First-principles data

Q: What does PBEsol, with HSE06's band energies give for ordered Ge0.125Si0.875C [C2]?
A: The size of the Seebeck coefficient with 10¹⁸ holes per cm³, by that model is 570 μV/K, the holes' density-of-states mass on HSE06's bands is 2.69 mₑ, the weighted electron mobility, the mobility times the density-of-states mass to the power 3/2 is 870 cm²/(V s), the weighted hole mobility, the mobility times the density-of-states mass to the power 3/2 is 1100 cm²/(V s) and the ambipolar mobility is 444 cm²/(V s).